{"formula": "intermetallic Au₉Li", "sg": "No. 47", "xc": "r²SCAN", "theoretical band gap [eV]": 0.00}
{"formula": "strontium nickel oxide Sr₂Ni₃O₅", "sg": "No. 65", "xc": "r²SCAN", "density of states within about 0.2 eV of the Fermi level [states/eV per atom]": 0.353, "spin polarisation near the Fermi level [%]": -22.18, "largest spin moment on one atom [μB]": 0.708}
{"formula": "intermetallic MoCo₄Pt", "sg": "No. 216", "case": "+1% equibiaxial strain in (001)", "xc": "PBEsol", "net moment [μB per atom]": 0.51}
{"formula": "Ba₂InAsP", "sg": "No. 11", "case": "under 0.5 GPa pressure", "xc": "LDA", "density of states within about 0.2 eV of the Fermi level [states/eV per atom]": 0.427}
{"formula": "zinc silicide ZnSi₅", "sg": "No. 65", "xc": "HSE06", "remark": "doubtful: it includes the strain energy of another functional's geometry", "energy of formation [eV per atom]": 0.61}
{"formula": "Sc₂Mn₄SiGeC₂", "sg": "No. 38", "case": "[100]–[001] shear strain: +6.75%", "xc": "r2SCAN+rVV10", "net moment [μB per atom]": 0.70}
{"formula": "TaSn2SSe5", "sg": "P3m1", "case": "-1.5% biaxial strain in the (0001) plane", "xc": "HSE06+D3(BJ)", "theoretical band gap [eV]": 0.00}
{"formula": "Hg₂Mg₂STe₃", "sg": "No. 47", "xc": "HSE06", "density of states within about 0.2 eV of the Fermi level [states/eV per atom]": 0.179}
{"formula": "intermetallic Au₃Cu", "sg": "No. 221", "xc": "optB88-vdW", "remark": "doubtful", "density of states within about 0.2 eV of the Fermi level [states/eV per atom]": 0.331}
{"formula": "scheelite hafnium germanate", "case": "+2.4% (110) biaxial strain, out-of-plane dimension fixed", "xc": "PBEsol", "theoretical band gap [eV]": 3.88}
{"formula": "Ge₃S₂Te₄", "sg": "No. 156", "case": "lattice fixed to that of Hf₃S₂Te₄", "xc": "r2SCAN+D3(BJ)", "density of states within about 0.2 eV of the Fermi level [states/eV per atom]": 0.532}
{"formula": "Sc2Ti2BiSb", "sg": "I4mm", "xc": "r²SCAN", "elastic constant C33 [GPa]": 169.4, "elastic constant C44 [GPa]": 47.84, "Poisson's ratio (Hill average)": 0.275, "longitudinal speed of sound in a polycrystal [km/s]": 4.830, "transverse speed of sound in a polycrystal [km/s]": 2.690, "elastic Debye temperature [K]": 320.6}
{"formula": "intermetallic Ti₄PdCu", "sg": "No. 97", "xc": "AM05", "remark": "doubtful: it includes the strain energy of another functional's geometry", "energy relative to the P4/mmm structure [meV/atom]": 118.3}
{"formula": "SiS2", "sg": "I4/mcm", "xc": "r2SCAN+D4", "median energy of the optical transitions [eV]": 7.704}
{"formula": "intermetallic TaZn", "sg": "No. 129", "xc": "r2SCAN+rVV10", "remark": "doubtful: it includes the strain energy of another functional's geometry", "energy of formation [eV per atom]": 0.19}
{"formula": "lutetium carbide Lu₃C₂", "sg": "No. 164", "case": "lattice fixed to that of Sc₃C₂", "xc": "PET-MAD-S 1.6 (machine-learned potential)", "remark": "doubtful: it relaxed to a cell whose proportions differ from the given one's by over 8%", "bulk modulus [GPa]": 123}
{"formula": "C₂H₈N₂", "sg": "No. 14", "case": "under 4 GPa pressure", "xc": "r2SCAN+D3(BJ)", "remark": "doubtful", "hole mass (harmonic mean over directions) [m_e]": 1.015}
{"formula": "HgMoO4", "sg": "C2/c", "xc": "HSE06", "theoretical band gap [eV]": 3.47}
{"formula": "GaB₅N₄P₂", "sg": "No. 187", "xc": "DD-r2SCANH", "theoretical band gap [eV]": 1.57}
{"formula": "SiC₂N₄", "sg": "No. 224", "case": "+1.2% equibiaxial strain in (111)", "xc": "evGW@r2SCAN", "onset of strong absorption (10 per μm) [eV]": 8.233, "reflectance at 589 nm [%]": 3.989, "refractive index at 589 nm": 1.499, "extinction coefficient at 589 nm": 0.000, "refractive index at 193 nm": 1.707, "extinction coefficient at 193 nm": 0.000}
{"formula": "tantalum vanadium germanide TaVGe", "sg": "No. 189", "xc": "PET-OMat-S (machine-learned potential)", "remark": "without LO-TO splitting", "top optical phonon [cm⁻¹]": 342}
{"formula": "CuS", "sg": "R3m", "xc": "r²SCAN", "density of states within about 0.2 eV of the Fermi level [states/eV per atom]": 0.790}
{"formula": "intermetallic Co₃FeNi₄", "sg": "No. 8", "xc": "EAM (force field)", "bulk modulus [GPa]": 172}
{"formula": "TaGeBi", "sg": "P4/nmm", "xc": "PET-OMat-S (machine-learned potential)", "energy of formation [eV per atom]": 0.07}
{"formula": "TaWSSe₃", "sg": "No. 164", "case": "under 4 GPa pressure", "xc": "r2SCAN+D3(BJ)", "density of states within about 0.4 eV of the Fermi level [states/eV per atom]": 0.317}
{"formula": "intermetallic Mg₆RhPt₅", "sg": "No. 65", "case": "-4.5% [010] uniaxial strain", "xc": "r²SCAN", "density of states within about 0.4 eV of the Fermi level [states/eV per atom]": 0.256, "energy relative to the unstrained cell [meV/atom]": 7.968, "uniaxial stress, positive in tension [GPa]": -3.511}
{"formula": "L10 MnRh", "sg": "No. 123", "case": "lattice fixed to that of VRh", "xc": "PBEsol", "mean distance to the nearest neighbour [Å]": 2.630, "mean distance from the Mn site to its 12 nearest neighbours [Å]": 2.654}
{"formula": "Ta4Ga3Al", "sg": "Pmm2", "case": "+1.5% uniaxial strain along [001], other dimensions held", "xc": "PBEsol", "theoretical band gap [eV]": 0.00}
{"formula": "GeCu₂O₄", "sg": "No. 15", "xc": "HSE06", "theoretical band gap [eV]": 3.18}
{"formula": "intermetallic CuAgSn₆", "sg": "No. 148", "xc": "HSE06", "density of states within about 0.2 eV of the Fermi level [states/eV per atom]": 0.404}
{"formula": "yttrium gallium bromide YGaBr₆", "sg": "No. 225", "xc": "r²SCAN", "shear modulus (Hill average) [GPa]": 17.43, "Young's modulus (Hill average) [GPa]": 44.88, "elastic constant C11 [GPa]": 79.01, "elastic constant C12 [GPa]": 13.19, "elastic constant C44 [GPa]": 11.07}
{"formula": "Au2CdGeS4", "sg": "I-42m", "case": "on the lattice of Ag2CdGeS4", "xc": "HSE06", "theoretical band gap [eV]": 0.60}